[TASK] O3-NaScO2, [0001], [1-100] shear strain component = +6.75%: onset of strong absorption (10 per μm) = 5.980 eV, reflectance at 589 nm = 8.344 %, refractive index at 589 nm = 1.812, extinction coefficient at 589 nm = 0.000, refractive index at 193 nm = 2.418, extinction coefficient at 193 nm = 1.104